Formula & Space group & Case & Theory & Remark & Surface energy γ [J m-2] \\
\hline
(210) Ga$_2$SiSe surface & Pna2$_1$, orthorhombic & - & r2SCAN & may be polar & 0.67 \\
(001) Ti$_2$NbWC$_4$ surface & I$\bar{4}$m2, tetragonal & - & r2SCAN & - & 1.55 \\
(01$\bar{1}$2) YZrRe$_3$Os surface & R3m, rhombohedral & - & r2SCAN & - & 2.64 \\
(001) Zr$_2$CO surface & I4$_1$/amd, tetragonal & - & r2SCAN & - & 1.76 \\
CuAl2PN4 & I-4 & (112) surface & r2SCAN & may be polar & 2.55 \\
(0001) Mg$_3$Sn$_3$O$_6$N$_2$ surface & R$\bar{3}$m, rhombohedral & - & r2SCAN & - & 1.56 \\
(001) Ti$_2$TcAl surface & Pmma, orthorhombic & - & PBEsol & - & 1.93 \\
(11$\bar{1}$) osmium disilicide surface & C2/m, monoclinic & - & r2SCAN & - & 1.93 \\